First-principles data

Aluminum replacing boron in h-boron nitride in P6₃/mmc, No. 194 (at the measured lattice, charge -1, spin 1/2, about Cs symmetry, nucleus: B with 3 N at 1.44 to 1.45 Å, 2.53 Å from the atom with the most spin, mean of 2 alike) was studied in HSE06 (remark: this charge is never the stable one; in a test radical the isotropic part was over 25% off the all-electron value), where its A(¹¹B) principal value (smallest in magnitude) equals -0.91 MHz, its intermediate-magnitude principal value of the ¹¹B hyperfine tensor equals 2.16 MHz, its largest-magnitude principal value of A(¹¹B) equals -3.32 MHz and its core-polarization correction to the ¹¹B Fermi-contact hyperfine coupling equals -2.25 MHz.

Within HSE06, In on Si's site next to interstitial Cr in diamond cubic Si in Fd-3m (in its lowest form at each charge) is found to have a relaxation volume in charge state +1 with the Fermi level at the valence band maximum of 18.7 Å³, an Ω_rel for q = +1 with E_F at the conduction-band minimum of 15.8 Å³, a biaxial strain coefficient of the defect formation energy ((001) plane, tensile positive), lowest value over all orientations, charge state +1, Fermi energy at the valence-band edge of -165 meV/%, an upper bound over defect orientations of the formation energy change per unit tensile biaxial strain in the (001) plane, charge +1, Fermi level at VBM of -100 meV/%, a strain derivative of the defect formation energy for uniaxial stress along [110] (tensile strain positive), charge state +1, E_F at the VBM, minimum over defect orientations of -95 meV/% and a max ∂E_form/∂ε for [110] uniaxial stress, tension positive, maximum taken over orientations, charge state q = +1, ε_F = VBM of -18 meV/%.